According to r²SCAN, an O atom (bonded to 1 In, 1 Ga and 1 Zn; 3.03 Å from the defect) at an O vacancy (charge 0; the missing O was bonded to 2 In and 1 Zn; nearest metals In at 1.7 Å, In at 2.0 Å, Zn at 2.6 Å, Ga at 3.4 Å and Ga at 3.7 Å) in amorphous InGaZnO4 (remark: not checked against measurements; a learned potential made the glass; with the core hole its sign may differ) has an initial-state chemical shift of the O 1s binding energy from its mean in the defect-free film of -0.08 eV and an initial-state O 1s core-level shift (CLS) from the same atom's binding energy in the pristine structure of 0.41 eV.